DFT results

| crystal | symmetry | case | theory | mean atomic volume [Å³ per atom] |
|---|---|---|---|---|
| Hf2PtNiSi4 | #6 | +1.5% biaxial strain in the (001) plane | AM05 | 14.7 |
| sigma-Ta2Al | P42/mnm | -0.5% uniaxial strain along [100] | PBEsol | 16.7 |
| ScZn3AlO6 | #160 | at 1.5 GPa | PBEsol | 11.1 |
| PdCo2Sn4 | #12 | -0.8% biaxial strain in the (100) plane | r2SCAN | 18.4 |